Computed values

Task: estimate the hybrid DFT (HSE06) result for TmTl2CsCl6 (#146) (remark: 4f levels left out).
Answer: theoretical lowest direct bandgap 5.40 eV

Task: estimate the DFT (r2SCAN) result for MoZrGe (#62).
Answer: imaginary part of the interband dielectric function at 0.5 eV 73, imaginary part of the interband dielectric function at 0.75 eV 44, imaginary part of the interband dielectric function at 1 eV 33, imaginary part of the interband dielectric function at 1.25 eV 25, imaginary part of the interband dielectric function at 1.5 eV 22 and imaginary part of the interband dielectric function at 2 eV 23

Task: estimate the DFT (r2SCAN) result for Pt5RhSc2 (#55).
Answer: Rh-site Vzz -2.70 ×10²¹ V/m² and ηQ(Rh) 0.15

Q: What does DFT (r2SCAN) give for Pd2Ni4Sc2B (#123)?
A: The mean Bader charge on scandium atoms is 1.63 e, the mean Bader charge on nickel atoms is -0.36 e, the mean Bader charge on palladium atoms is -0.70 e and the mean Bader charge on boron atoms is -0.38 e.